Calculated properties

| formula | case | theory | remark | result |
|---|---|---|---|---|
| amorphous InGaZnO4 of low density (5.53 g/cm³) | O atom (bonded to 2 In and 1 Ga; 3.82 Å from the defect) at an O vacancy holding two H (charge +2; as one H on metal and a hydroxyl; the missing O was bonded to 3 In and 1 Ga; nearest metals Ga at 1.9 Å, In at 2.3 Å, In at 2.4 Å, In at 2.6 Å and In at 3.5 Å) | LAK on r²SCAN geometries | such values missed their lab check; a learned potential made the glass; includes a lasting rearrangement of the glass | ¹⁷O QCC (C_Q) 5.63 MHz |
| an isolated pair of neutral Kr and Sb atoms | lowest electronic state found, relative to the separate atoms | scalar-relativistic r²SCAN | not checked against measurements | interaction energy at a separation of 1.3 Å 72.73 eV; interaction energy at a separation of 1.4 Å 50.76 eV; interaction energy at a separation of 1.5 Å 35.48 eV; interaction energy at a separation of 1.6 Å 24.82 eV; interaction energy at a separation of 1.8 Å 12.30 eV; interaction energy at a separation of 2 Å 6.332 eV |
| bare NiAl(110) | surface Al atom (bonded to 6 Ni and 4 Al, and to C of the adsorbate; 0.1 Å above the adsorbate-free surface's top heavy atom; one of 2 alike) beside intact adsorbed thiophene, coverage 1.08 per nm² | r²SCAN ΔSCF on r²SCAN+rVV10 geometries | its lab check passed, but had no case like this; its calibration, in a metal, may not carry over | E_B(Al 2p3/2) (E_F = 0, calibrated to one experimental line) 72.48 eV |
| perovskite-type KNbO3 | (001) film at 0% biaxial strain, space group R3m, pseudocubic axes a ≤ b | PBEsol | not checked against measurements; the cell is polar, so this may be a frozen ferroelectric's response | ionic polarization calculated from formal charges 24.9 μC/cm2 |
| the asymmetric 48.2° grain boundary (5 -7 1)/(-1 -1 1) (Σ15) in fluorite AuAl2 | - | r2SCAN | - | largest interstitial void radius (void center to nearest nucleus) 2.60 Å |
| the reaction Ru(acac)3* → Ru(CH3C(O)CHC(CH2)O)(acac)2* + H* on Ru(10-15) | acac: acetylacetonate | r²SCAN+rVV10//rev-vdW-DF2 | the same calculation in rev-vdW-DF2 missed its lab check | activation energy from the adsorbed reactant 0.45 eV; transition-state energy relative to the gas-phase reactant -5.98 eV |
| a free-standing (001) film of 6 cation layers cut from θ (C2/m) Al2O3 | indexed on a 11.8 × 2.9 × 5.6 Å cell, 2×1 cell, with 2 HF taken up on each face per 34 Å² cell | r²SCAN+rVV10 | not checked against measurements | average metal–OH bond length of surface μ_2-OH 1.84 Å; average Bader charge per surface OH group with 2 cation neighbors -0.83 e |
| ferroelectric orthorhombic hafnium oxide | Co interstitial defect, in the lowest form on its migration path | PBEsol | the supercell may bias an open shell's anisotropy; not checked against measurements | lowest eigenvalue of the elastic dipole tensor in charge state +3, with the Fermi level at the VBM (positive for lattice expansion) 11.2 eV; intermediate principal value of the force dipole tensor (elastic dipole, positive for dilation of the crystal) in the +3 charge state, E_F at the valence band top 13.9 eV; maximum eigenvalue of the elastic dipole tensor P_ij for q = +3 and E_F = E_VBM (positive = expansive) 33.4 eV |